Computed values

Compound & Symmetry & Method & Average interband dielectric loss factor ε″ over the 800–2500 nm band \\
\hline
AlHf$_{2}$N MAX phase & - & r2SCAN & 22 \\
VHoB$_{4}$ & Pbam & r2SCAN & 27 \\
Mn$_{4}$Ta$_{5}$Ti & P4/mmm & r2SCAN & 30 \\
Mo$_{5}$P$_{4}$ & I4/m & r2SCAN & 23 \\
Au$_{2}$CaP & Cm & r2SCAN & 6.1 \\
Al$_{2}$Au$_{8}$Mg & C2/m & r2SCAN & 55 \\
Pd$_{5}$Mg$_{3}$ & Pbam & r2SCAN & 36 \\
WHf$_{6}$Sb$_{2}$ & P$\bar{6}$2m & r2SCAN & 41 \\